Crystal  Space group  Case  Functional  Remark  Result
diamond cubic elemental silicon  -  Pt<sub>Si</sub>–F<sub>i</sub> pair, net magnetization 1 μB (q = 0), 0 μB (q = -1), metastable geometry for q = 0  DFT (r2SCAN)  such values missed their lab check  spectral width of the emission at T = 0 K (e⁻ capture, initial q = 0) 0.11 eV; PL FWHM (0 K, hole capture, initial charge -1) 0.08 eV
rock salt GaN with Li on 12.5% of the cation sites and Zr on 25% of the cation sites  -  stress-free, one quasi-random Ga30Zr12Li6N48 cell  HSE06 on r2SCAN+rVV10 geometries  not checked against measurements  E<sub>VBM</sub> − E<sub>VBM</sub>(wurtzite), aligned at the anions -0.19 eV; conduction band minimum relative to that of the wurtzite phase, anion-aligned -0.42 eV
corundum (aluminium oxide)  -  F<sub>O</sub>–Zn<sub>Al</sub> pair, charge +1, spin 1/2, about C1 symmetry, nucleus: O with 3 Al at 1.84 to 1.95 Å and 1 Zn at 1.91 Å, 2.78 Å from the atom with the most spin  hybrid DFT (HSE06)  -  isotropic ¹⁷O HFCC -4.91 MHz; ¹⁷O anisotropic hfi parameter (A∥ − a)/2 -5.19 MHz; ¹⁷O quadrupole coupling constant 2.69 MHz; η 0.75; Voronoi spin population of the atom 0.028 electrons; atomic s spin population ρ<sub>s</sub> (PAW sphere) 0.001 electrons
hydroxylated monoclinic HfO2(-111), with 2.3 terminal OH and 2.3 bridging OH per nm², then modified (OH replaced by Cl: 3.1 per nm²)  -  recoil ejection of Hf from the surface, kick along the outward normal to the Hf atom, which has 5 Hf-O and 2 Hf-Cl bonds to the surface and lies 1.83 Å below the highest atom, 1.31 nm² cell at 0 K  DFT (r2SCAN)  -  mean length of its Hf–O bonds with the surface prior to the kick 2.11 Å; mean length of its Hf–Cl bonds with the surface prior to the kick 2.77 Å; q<sub>Bader</sub> of the kicked Hf (before the kick) 2.61 e; mean partial charge from Bader analysis on the chlorine attached to it before momentum transfer -0.70 e; mean partial charge from Bader analysis on the oxygen attached to it before momentum transfer -1.30 e
a-SiO<sub>2</sub>-coated a-InGaZnO<sub>4</sub> (model structure 2)  -  O atom (bonded to 1 Si at 1.62 Å and 2 In at 2.04 to 2.36 Å; 3.1 Å from the defect's centre; 0.5 Å into the amorphous InGaZnO4 from the interface) at an O vacancy with added 2 H (charge +2; 1.1 Å into the amorphous SiO2 from the interface) in a stack  r2SCAN ΔSCF on HSE06 geometries  atoms' shifts narrowly missed their lab check; one small model of the interface  XPS binding-energy shift of O 1s from the same atom's defect-free value 1.00 eV
a-InGaO (In:Ga = 1:5)  -  Ga atom (bonded to 4 O at 1.80 to 1.91 Å), quenched structure 4, no defects  LAK on r2SCAN geometries  such values missed their lab check; a learned potential made the glass  ⁷¹Ga NMR quadrupolar coupling parameter C_Q -17.0 MHz
AlH2(N(CH3)2) adsorbed on Al-terminated NiAl(100)  -  -  optB88-vdW//rev-vdW-DF2  the same calculation in rev-vdW-DF2 missed its lab check  adsorption energy E<sub>ads</sub> (negative = bound) -3.07 eV; formation energy relative to Al(s), CH<sub>4</sub>(g), NH<sub>3</sub>(g) and H<sub>2</sub>(g) -0.92 eV
amorphous indium gallium zinc oxide with an atomic ratio of In:Ga:Zn = 2:3:1  -  O atom (bonded to 1 In and 1 Ga at 1.79 to 2.01 Å), quenched structure 6, no defects  r2SCAN with semicore states  such values missed their lab check; a learned potential made the glass  electric quadrupole coupling constant C_Q of the O-17 nucleus -6.38 MHz
overlayer of Al<sub>2</sub>O<sub>3</sub> on (001)-oriented In<sub>0.5</sub>Ga<sub>0.5</sub>As terminated by cations  -  O atom (bonded to 3 Al at 1.75 to 1.86 Å; 1.6 Å from the defect's centre; 2.2 Å into the amorphous Al2O3 from the interface) at an O vacancy (charge 0; 1.7 Å into the amorphous Al2O3 from the interface) in a stack  r2SCAN ΔSCF on HSE06 geometries  atoms' shifts narrowly missed their lab check; one small model of the interface; the alloy is an ordered stand-in; includes a wider rearrangement of the stack; its carriers may lie in a trap of the stack's own  O 1s CLS vs. mean BE inside defect-free a-Al<sub>2</sub>O<sub>3</sub> 1.04 eV
tetragonal P4mm BaTiO<sub>3</sub>(001) ferroelectric capacitor with Fe(001) electrodes under short-circuit boundary conditions  -  16 cation planes thick, ending in TiO2 below and BaO above, bcc Fe strained to fit the film, abrupt single-domain model, polarized away from the top interface, reached by spontaneous reversal from the opposite polarity  r2SCAN+rVV10  not checked against measurements; carriers spilled into the film in r2SCAN+rVV10, so barriers and fields reflect a pinned band edge, not the interface  internal electric field along the film normal (positive along the polarization) -0.1 MV/cm
near-interfacial V_Ge center in a SiO<sub>2</sub>-on-Ge(001) stack  -  Ge side of interface 1, 3.4 Å in, site bound to 4 Ge  HISS  one site in one model; shallow levels aren't counted; a nearby site is lower; a lower state of another sort isn't counted  stable defect charge at E<sub>F</sub> − E<sub>V</sub> = 0, with E<sub>V</sub> that of Ge 0.00 e; defect charge state with the Fermi level at the Ge conduction band edge -2 e
argutite (germanium oxide)  -  Tc<sub>Ge</sub>, charge +2, spin 1/2, about D2h symmetry, nucleus: O with 3 Ge at 1.87 to 1.92 Å, 4.4 Å from the atom with the most spin, mean of 8 alike  hybrid DFT (HSE06)  -  ¹⁷O HFC principal value A<sub>ii</sub> (lowest in magnitude) 0.00 MHz; intermediate-magnitude principal value of the ¹⁷O hyperfine tensor -0.13 MHz; ¹⁷O A-tensor eigenvalue of largest magnitude -1.40 MHz; core correction A<sub>1c</sub> to the ¹⁷O Fermi-contact hyperfine coupling 0.21 MHz
P-doped silica glass (PSG, atomic P/Si = 1/8, Si<sub>32</sub>P<sub>4</sub>O<sub>74</sub> supercell)  -  reaction P-O + H2S → P-SH + H-O of one molecule with one P-O bond, d(P–O) = 1.59 Å, site selected for a low-lying TS and product, P attacked (4 O neighbours), O leaving (1 P + 1 Si, at 136° to the bond)  PBE0-D3(BJ) on r2SCAN+rVV10 geometries  the glass is a bond-switching model  calculated Γ-point band gap of the cell before the molecule is introduced 7.93 eV; calculated E<sub>g</sub> (supercell, Γ, pre-reaction complex) 5.93 eV; calculated Γ-point band gap of the product supercell 7.00 eV
interstitial H near the interface of amorphous HfO2 on amorphous SiO2  -  0.1 Å into the amorphous HfO2 from interface 1, bonded to 1 O at charge +1, bonded to 1 Si at charge -1  HISS  one site in one model; a metastable level in HSE06; the H stays a proton, with its electrons on the stack's own atoms; the same calculation in HSE06 missed its lab check  trap energy E<sub>T</sub> − E<sub>V</sub> for the +1/0 transition, with respect to the a-HfO<sub>2</sub> valence band 5.70 eV
CH<sub>3</sub>OH* on dmpd-precovered Ru(0001) (1.3 dmpd/nm²)  -  1.59 nm² cell, dmpd: 2,4-dimethylpentadienyl  optB88-vdW//rev-vdW-DF2  the same calculation in rev-vdW-DF2 missed its lab check on clean surfaces  adsorption energy E<sub>ads</sub> (negative = bound) -0.65 eV
acid dissociation [Co(HSO<sub>4</sub>)(H<sub>2</sub>O)<sub>5</sub>]²⁺ ⇌ [Co(SO<sub>4</sub>)(H<sub>2</sub>O)<sub>5</sub>]⁺ + H⁺ in water  -  ligand, in any protonation state: sulfate  LC-ωPBE-D3(BJ)/SMD//B3LYP-D4 with no outer waters and a literature proton hydration energy  the same calculation in ωB97M-V/SMD missed its lab check; the method's mean absolute error on like measurements is 4.1 log units  pKa value at 25 °C -9.5
isolated H<sub>2</sub> molecule on a perfect, unsupported 1H-WS<sub>2</sub> monolayer  -  translocation transition state  RPBE-D3(0) on r2SCAN+rVV10 geometries  the gas bonds to the opening on its way, and may stay there; the molecule splits and forms again on the way  net magnetic moment 2 μ_B
amorphous In-Zn oxide (In:Zn = 1:5)  -  Zn atom (bonded to 4 O; 3.42 Å from the defect) at interstitial H (charge -1; as H on metal; nearest metals Zn at 1.7 Å, In at 1.9 Å, In at 2.8 Å, Zn at 2.8 Å and Zn at 2.9 Å)  DFT (r2SCAN)  such values missed their lab check; a learned potential made the glass; usually not the lowest form at this charge  electric quadrupole interaction constant C_Q(⁶⁷Zn) -25.3 MHz; quadrupole asymmetry parameter η 0.68
4H-SiC  P63mc  As on Si's site next to Cl on C's site, 4H polytype, charge -1, spin 1/2, on the hexagonal site of C and the hexagonal site of Si, about C1 symmetry, nucleus: C with 4 Si at 1.87 to 1.89 Å, 4.41 Å from the atom with the most spin  r2SCAN on HSE06 geometries  -  Voronoi spin population of the atom 0.014 electrons
Si0.5Ge0.5(100)-(2×1), with one F on each dimer atom  -  etch step (*Si)SiF3 + *Ge-F → *Si-*Ge + SiF4(g), where the two that stay were already bonded before the step (SiF4 leaving, with a neighbour's F; once the site has reacted with 2 F2), at the Si that starts bonded to F at 1.56, F at 1.58, F at 1.60 and Si at 2.33 Å, whose 2.33 Å bond breaks, 1.22 nm² cell  transition-state theory on HSE06-D3(BJ)//r2SCAN+rVV10  r2SCAN+rVV10 missed its lab check on barriers; one random arrangement of the alloy  common logarithm of the barrier-crossing rate coefficient in s⁻¹ at 25 °C -4.1; common logarithm of the barrier-crossing rate coefficient in s⁻¹ at 250 °C 3.1; common logarithm of the barrier-crossing rate coefficient in s⁻¹ at 600 °C 6.9
Y-doped zinc-blende AlN (16.7% of cations replaced)  -  relaxed lattice parameters and positions (zero stress), one Al<sub>40</sub>Y<sub>8</sub>N<sub>48</sub> SQS, no configurational averaging  DFT (PBEsol)  not checked against measurements  relative energy (wurtzite phase = 0) 125.3 meV per formula unit
a-InZnO (In:Zn = 1:1)  -  O atom (neighbours Zn at 1.94 Å (which has 3 O), Zn at 2.00 Å (4 O), In at 2.21 Å (6 O), In at 2.25 Å (6 O); 2.89 Å from the defect) at an O vacancy holding two H (charge 0; as two H on metals; the missing O was bonded to 3 In; nearest metals In at 1.9 Å, In at 2.3 Å, In at 2.4 Å, Zn at 3.2 Å and Zn at 3.3 Å)  LAK on r2SCAN geometries  such values missed their lab check; a learned potential made the glass; includes a lasting rearrangement of the glass  electric quadrupole coupling constant C_Q of the O-17 nucleus 1.35 MHz; quadrupole asymmetry parameter η 0.70
amorphous Si2N2O with 1.7 NH2, 3.4 OH and 3.4 NH per nm²  -  reaction NH2* + MeOH → OMe* + NH3 (surface group's replacement), 1.18 nm² cell  HSE06-D3(BJ)//r2SCAN+rVV10  its edge-sharing tetrahedra may be unusually reactive; one patch of a glass that a learned potential made  calculated thin-slab band gap including surface states after the reaction and removal of any gaseous product 5.26 eV; position of the slab's highest filled level on the vacuum scale following the reaction and release of any volatile product -6.28 eV; E<sub>LUMO</sub> − E<sub>vac</sub> of the slab after reaction, with any gaseous byproduct removed -1.02 eV
free-standing (0001) film of 6 cation layers cut from hexagonal (P-3m1) La<sub>2</sub>O<sub>3</sub>  -  indexed on a 3.9 × 3.9 × 6.1 Å cell, 2×2 cell, bare, doped with 2 N for O and 1 O vacancy per 53 Å² cell, dopants in the second cation layer  r2SCAN on r2SCAN+rVV10 geometries  not checked against measurements  nitrogen doping energy ΔE for film + NH<sub>3</sub> → doped film + H<sub>2</sub>O 3.999 eV per N; vacuum-level offset of the doped film minus that of the undoped film (dopant-side face relative to the opposite face) -0.47 eV